First-principles data

According to LAK on r2SCAN geometries, ZnTe (F-43m) with Li replacing 3.12% of the Zn atoms (5.6×10²⁰ cm⁻³) (periodic dopant array, charge state q = 0, cell fixed to the undoped r2SCAN+rVV10 lattice, no SOC) (remark: the same calculation in HSE06 missed its lab check) has a rise of the absorption edge (undoped host with as many holes in rigid bands) of 0.291 eV, an optical effective mass (undoped host with as many holes in rigid bands) of 0.528 m_e and a unscreened plasma energy (undoped host with as many holes in rigid bands) of 1.21 eV.
According to r²SCAN, InGaZnO4:Br (R3m, 2.78% substitution on the O site, [Br] = 1.4×10²¹ cm⁻³) (Ga and Zn in separate layers, periodic neutral dopants, site beside 1 Ga and 3 Zn, undoped r2SCAN lattice, site symmetry m, no SOC) (remark: the same calculation in HSE06 missed its lab check) has a rise of the absorption edge (undoped host with as many electrons in rigid bands) of 1.350 eV, an optical effective mass (undoped host with as many electrons in rigid bands) of 0.467 m_e and a unscreened plasma energy (undoped host with as many electrons in rigid bands) of 2.01 eV.
At the r²SCAN level, CdTe (F-43m) with Al replacing 3.12% of the Cd atoms (4.5×10²⁰ cm⁻³) (periodic dopant array, charge state q = 0, cell fixed to the undoped r2SCAN+rVV10 lattice, no SOC) (remark: the same calculation in HSE06 missed its lab check) shows a rise of the absorption edge (undoped host with as many electrons in rigid bands) of 1.109 eV, an optical effective mass (undoped host with as many electrons in rigid bands) of 0.360 m_e and a unscreened plasma energy (undoped host with as many electrons in rigid bands) of 1.31 eV.
At the LAK on r2SCAN geometries level, Br-doped wurtzite CdSe (P6₃mc) with Br on 1.39% of the Se sites (2.4×10²⁰ cm⁻³) (periodic dopant array, charge state q = 0, cell fixed to the undoped r2SCAN+rVV10 lattice, no SOC) (remark: the same calculation in HSE06 missed its lab check) shows a rise of the absorption edge (undoped host with as many electrons in rigid bands) of 0.829 eV, an optical effective mass (undoped host with as many electrons in rigid bands) of 0.269 m_e and a unscreened plasma energy (undoped host with as many electrons in rigid bands) of 1.12 eV.
According to TASK on r2SCAN geometries, Zn2SnO4 (P4122) with Sb on 3.12% of the Zn sites (7.7×10²⁰ cm⁻³) (periodic array of neutral dopants, site beside 4 O, at the undoped r2SCAN lattice, site symmetry 2, no spin-orbit coupling) (remark: the same calculation in HSE06 missed its lab check) has a rise of the absorption edge (undoped host with as many electrons in rigid bands) of 0.881 eV, an optical effective mass (undoped host with as many electrons in rigid bands) of 0.416 m_e and a unscreened plasma energy (undoped host with as many electrons in rigid bands) of 1.60 eV.
At the r²SCAN level, C-doped GaSb (F-43m, 6.25% of Sb sites substituted, 1.1×10²¹ cm⁻³) (periodic dopant array, charge state q = 0, cell fixed to the undoped r2SCAN+rVV10 lattice, no SOC) (remark: the same calculation in HSE06 missed its lab check) shows a rise of the absorption edge of 0.198 eV, an optical effective mass of the holes of 0.369 m_e and a unscreened plasma energy of 2.03 eV.
At the HSE06 on r2SCAN geometries level, wurtzite CdSe (P63mc) with Cl on 6.25% of the Se sites (1.1×10²¹ cm⁻³) (periodic array of neutral dopants, at the undoped r2SCAN+rVV10 lattice, no spin-orbit coupling) (remark: this method missed its lab check) shows a rise of the absorption edge (undoped host with as many electrons in rigid bands) of 1.606 eV, an optical effective mass (undoped host with as many electrons in rigid bands) of 0.443 m_e and a unscreened plasma energy (undoped host with as many electrons in rigid bands) of 1.85 eV.
At the HSE06 on r2SCAN geometries level, Ge (Fd-3m) with Be on 3.12% of the Ge sites (1.4×10²¹ cm⁻³) (periodic array of neutral dopants, at the undoped r2SCAN lattice, no spin-orbit coupling, conduction band edge taken at L) (remark: this method missed its lab check) shows a rise of the absorption edge (undoped host with as many holes in rigid bands) of 1.288 eV, an optical effective mass (undoped host with as many holes in rigid bands) of 0.357 m_e and a unscreened plasma energy (undoped host with as many holes in rigid bands) of 3.25 eV.
At the TASK on r2SCAN geometries level, ZnO (hexagonal, P63mc) with 2.78% As occupancy on the Zn site (1.2×10²¹ cm⁻³) (periodic charge-neutral dopants, lattice of the undoped crystal from r2SCAN, site point group m, no spin-orbit coupling) (remark: the same calculation in HSE06 missed its lab check; another form is close in energy, and other methods may prefer it) shows a rise of the absorption edge (undoped host with as many electrons in rigid bands) of 1.281 eV, an optical effective mass (undoped host with as many electrons in rigid bands) of 0.460 m_e and a unscreened plasma energy (undoped host with as many electrons in rigid bands) of 1.88 eV.